[DFT-HSE06] Rb3Al2GaBi3H3 (R3), +1% uniaxial strain along [1-100] (remark: without LO-TO splitting): highest zone-center phonon frequency = 1605 cm⁻¹
[r2SCAN+D3(BJ)] 2H-tantalum(IV) selenide (P63/mmc), +1.6% uniaxial strain along [1-100] (remark: without LO-TO splitting): highest zone-center phonon frequency = 264 cm⁻¹